{"formula": "3R-NbS2", "sg": "R3m", "xc": "vdW-DF-cx", "basal-plane ρλ [10⁻¹⁶ Ω m²]": 10.36, "ρλ along the c-axis [10⁻¹⁶ Ω m²]": 59.42}
{"formula": "wurtzite GaAs", "case": "+2.4% biaxial (0001) strain at constant perpendicular cell length", "xc": "PET-OMat-S+D3(BJ) (machine-learned potential)", "lowest zone-centre optic mode frequency (negative when imaginary) [cm⁻¹]": 51.56}